Computed values

the (101) SiO2 surface (#92) (α-cristobalite structure, 16.1 Å slab, relaxed in the 1×1 cell, cut between atomic planes 0.43 Å apart, with O outermost on both sides) was studied in r2SCAN (remark: may depend on the slab's thickness; the slab may have begun to change phase, so it may depend on the thickness; the clean faces are a reconstruction, which may need heat to form; may be a surface state), where its energy to raise an electron from the highest filled state to the vacuum level equals 8.48 eV.